Simulation summary

Crystal	Space group	Case	Functional	Result
Mg3Se2S	Cc	-	r²SCAN+rVV10	modulus of elasticity in shear 18 GPa; E 49 GPa
Ta3HfC2	P3m1	-	G0W0@r²SCAN	inelastic lifetime τ of 2 eV electrons in the G0W0 approximation 9.9 fs; mean free path for inelastic scattering of 2 eV electrons at the G0W0 level 5.4 nm; mean free path for inelastic scattering of 5 eV electrons at the G0W0 level 0.83 nm; G0W0 hole lifetime at 2 eV 4.1 fs; inelastic scattering length of holes at 2 eV in the G0W0 approximation 1.0 nm
Ag9AlS6	P1	-	DFT-HSE06	calculated band-gap energy 0.99 eV
MgB4	Pnma	-	Boltzmann equation in r²SCAN	fraction of the phonon thermal conductivity carried by interband tunneling at 300 K (r2SCAN BTE) 4.35 %; max-to-min anisotropy ratio of the phonon thermal conductivity at 300 K from r²SCAN BTE calculations 1.68; lattice contribution to the thermal conductivity along the least conducting axis at 300 K, calculated by solving the BTE with the r²SCAN functional 10.03 W m-1 K-1; mean ratio of phonon line width to phonon frequency at 300 K (DFT-BTE, r2SCAN) 1.12 %; average lattice thermal conductivity at 300 K from the Boltzmann transport equation with r2SCAN 12.98 W m-1 K-1
AgNO3	R3m	-	r²SCANh	ε∞ 3.09; lowest optical phonon frequency ω_opt(Γ) -125 cm-1; wavenumber of the highest vibrational mode at the Brillouin zone center with TO–LO splitting 1477 cm-1
VCr2O6	P4_2/mnm	-	DFT-r2SCAN	crystal density 4.84 g cm⁻³; energy above the lowest-energy combination of other phases 34 meV atom⁻¹; cohesive energy 5.55 eV per atom; N(EF) 0.16 per eV per atom
Ho2Ni2Cd3	Cmmm	(010) surface, no spin	DFT-r2SCAN	surface energy σ 0.90 J/m²
SnAu2Ag3	Fddd	-	DFT-PBEsol	formation energy per atom -0.07 eV per atom